Crystal	Symmetry	System	Method	Remark	Result
InGeTe2	R-3m	-	PBEsol	-	electronic density of states near the Fermi level (within about 0.2 eV) 0.413 states/eV per atom; mean carrier speed at the Fermi energy 7.501 10⁵ m/s
TaVMoRu	P4mm	+1.5% (100) biaxial strain, out-of-plane dimension fixed	r2SCAN+SOC	-	electronic density of states near the Fermi level (within about 0.2 eV) 0.386 states/eV per atom; mean carrier speed at the Fermi energy 3.712 10⁵ m/s; strain energy 12.43 meV atom⁻¹; mean in-plane normal stress in the tension-positive convention 8.479 GPa
HfMnRu2	P4/mmm	on the lattice of NbMnRu2	r2SCAN-L	-	electronic density of states near the Fermi level (within about 0.2 eV) 0.498 states/eV per atom; mean carrier speed at the Fermi energy 4.388 10⁵ m/s; spin polarisation near the Fermi level 56.53 %; maximum local spin moment 3.374 μ_B
beta-CoAl	-	-	r2SCAN	-	electronic density of states near the Fermi level (within about 0.2 eV) 0.388 states/eV per atom; mean carrier speed at the Fermi energy 2.934 10⁵ m/s
Hf3BC3	P4/mmm	-	HISS	-	electronic density of states near the Fermi level (within about 0.2 eV) 0.136 states/eV per atom
InGa2NAs2	Imm2	[100]–[001] shear strain: +2.25%	PBEsol	-	electronic density of states near the Fermi level (within about 0.2 eV) 0.091 states/eV per atom; strain energy 1.541 meV atom⁻¹; shear stress τ 1.109 GPa
RhNi2AgAl4	P4/mmm	-	PBEsol	-	electronic density of states near the Fermi level (within about 0.2 eV) 0.443 states/eV per atom; VRH shear modulus G 48.09 GPa; modulus of elasticity (Hill average) 131.2 GPa; C11 260.3 GPa; C12 79.59 GPa; C13 150.8 GPa
Mo2Ru	I4/mmm	lattice fixed to that of Ta2Ru	BEEF-vdW	-	electronic density of states near the Fermi level (within about 0.2 eV) 1.434 states/eV per atom; mean carrier speed at the Fermi energy 3.569 10⁵ m/s; unscreened plasma energy averaged over polarisation directions 6.298 eV; in-plane Drude plasma frequency 6.571 eV; unscreened plasma frequency along c 5.713 eV; product of resistivity and electron mean free path, averaged over directions 5.512 10⁻¹⁶ Ω m²
NbCu	P63/mmc	-	TM	-	electronic density of states near the Fermi level (within about 0.2 eV) 0.537 states/eV per atom; mean carrier speed at the Fermi energy 3.021 10⁵ m/s
D1a Ni4W	-	-	r2SCAN	-	electronic density of states near the Fermi level (within about 0.2 eV) 0.873 states/eV per atom
TaWMo2C4	P2/m	-	HISS+SOC	-	electronic density of states near the Fermi level (within about 0.2 eV) 0.398 states/eV per atom
Ba4PtP	P2/m	+1% (010) biaxial strain, out-of-plane dimension fixed	rMGGAC	-	electronic density of states near the Fermi level (within about 0.2 eV) 0.606 states/eV per atom
Zr3MoW2Si3	Amm2	-	HSEsol	-	electronic density of states near the Fermi level (within about 0.2 eV) 0.681 states/eV per atom
ZrNbAl6	Cmmm	-	r2SCAN-L	-	electronic density of states near the Fermi level (within about 0.2 eV) 0.269 states/eV per atom
TiV2S4Se2	P-3m1	lattice fixed to that of TiSn2S4Se2	vdW-DF-cx	-	electronic density of states near the Fermi level (within about 0.2 eV) 0.756 states/eV per atom; spin polarisation near the Fermi level 82.21 %; maximum local spin moment 1.491 μ_B
ScZrRuRh	F-43m	-	r2SCAN+rVV10	-	electronic density of states near the Fermi level (within about 0.2 eV) 0.327 states/eV per atom; mean carrier speed at the Fermi energy 4.109 10⁵ m/s
BaPdAgCd	R3m	-	TPSS	-	electronic density of states near the Fermi level (within about 0.2 eV) 0.453 states/eV per atom; mean carrier speed at the Fermi energy 6.091 10⁵ m/s
Hf2S	P63/mmc	-1.2% isotropic strain within the (10-10) plane	mBEEF	doubtful	electronic density of states near the Fermi level (within about 0.2 eV) 0.400 states/eV per atom
La2ScAu	P4mm	-	LDA	-	electronic density of states near the Fermi level (within about 0.2 eV) 1.296 states/eV per atom; mean carrier speed at the Fermi energy 2.841 10⁵ m/s
TiAl3-type Pd3In	I4/mmm	-	LDA	-	electronic density of states near the Fermi level (within about 0.2 eV) 0.424 states/eV per atom; mean carrier speed at the Fermi energy 6.176 10⁵ m/s
RhPt2Sn	P4/mmm	+2.4% [110] uniaxial strain	r2SCAN	-	electronic density of states near the Fermi level (within about 0.2 eV) 0.629 states/eV per atom; mean carrier speed at the Fermi energy 2.962 10⁵ m/s; strain energy 6.983 meV atom⁻¹; tension-positive uniaxial stress 5.294 GPa
HfPdAgAl	F-43m	on the lattice of HfPdAgIn	rMS-RPBEl	-	electronic density of states near the Fermi level (within about 0.2 eV) 0.421 states/eV per atom; mean carrier speed at the Fermi energy 5.295 10⁵ m/s
Ta5Re	P4/mmm	-	MS-PBEl	-	electronic density of states near the Fermi level (within about 0.2 eV) 0.815 states/eV per atom
Cd4SSe2Te	C2/m	-	r2SCAN+SOC	-	electronic density of states near the Fermi level (within about 0.2 eV) 0.102 states/eV per atom